Simulation summary

Task: estimate the PBEsol result for La3AlO [Pm-3m].
Answer: density of states within about 0.4 eV of the Fermi energy 0.680 states/eV per atom

Task: estimate the HSE06 result for neutral phosphorus on the arsenic site in InAl3P3As [Pmm2] (64-atom supercell, referenced to the pure elements) (remark: doubtful: it includes the strain energy of another functional's geometry).
Answer: energy of formation -0.2 eV

Task: estimate the r2SCAN+D4 result for the In2GaTe2Se(100) surface [I4mm] (8.4 Å thick film).
Answer: density of states within about 0.2 eV of the Fermi energy 0.338 states/eV per atom

Q: What does r²SCAN give for Mo substituting for Fe in FeCo2Ga [Fm-3m] (1 in 8)?
A: The density of states within about 0.4 eV of the Fermi energy is 0.376 states/eV per atom, the near-EF spin polarization is 12.52 %, the cell spin magnetic moment is 38.29 μB and the highest spin moment of any atom is 3.001 μB.

Q: What does HSE06 give for the (0001) surface of RuRh3 [P63/mmc] (6.5 Å film)?
A: The theoretical band gap Eg is 0.0 eV.

Task: estimate the LDA result for RuCd6 [Fm-3m].
Answer: density of states within about 0.4 eV of the Fermi energy 0.420 states/eV per atom

Task: estimate the LDA result for VMoSi4 [Cmme].
Answer: density of states within about 0.4 eV of the Fermi energy 0.310 states/eV per atom

Q: What does r²SCAN give for Pb substituting for Al (site 2 of 3) in GaAl2P3 [Pmm2] (1 in 8)?
A: The cell parameter a is 3.899 Å, the unit-cell parameter b is 11.78 Å, the cell parameter along the c axis is 5.514 Å, the mean dopant-site bond length (CN = 4) is 2.673 Å and the volumetric strain based on volume per atom is 3.407 %.

Q: What does r²SCAN give for the (11-20) surface of CsKCd2P2 [P-3m1] (6.6 Å film)?
A: The ionisation energy is 3.8 eV.

Q: What does PET-OMat-S (machine-learned potential) give for Ag2Al6As3PTe4 [Fmm2]?
A: The polycrystalline shear wave velocity is 2.177 km/s and the elastic Debye temperature θD is 242.6 K.

Task: estimate the rev-vdW-DF2 result for a sheet of W2SeTe3 [P2/m] (4 layers).
Answer: direction-averaged hole mass mh (harmonic mean) 1.381 m_e

Task: estimate the PBEsol result for the (001) surface of MnBiSe2Br [Pnma] (12.7 Å film) (remark: not the ground state).
Answer: highest spin moment of any atom 4.299 μB

Task: estimate the PBEsol result for the CoPtPdNi(100) surface [I-4m2] (7.5 Å thick film).
Answer: surface energy γ 2.3 J/m²

Task: estimate the PBEsol result for CdZn4S3Te2 [Imm2].
Answer: ΔHf -0.6 eV per atom

Task: estimate the r²SCAN result for a neutral nitrogen vacancy (next to 2 Hf and 4 Ti) in HfTi3C2N2 [Pmmm] (calculated in a cell of 32 atoms).
Answer: density of states within about 0.4 eV of the Fermi energy 0.275 states/eV per atom

Task: estimate the LDA result for a neutral indium interstitial in InYAl2N4 [P3m1] (biaxially strained by +3% in the (0001) plane (ordered-cell indices), supercell of 32 atoms, chemical potentials of the pure elements) (remark: doubtful: it includes the strain energy of another functional's geometry).
Answer: energy of formation 3.9 eV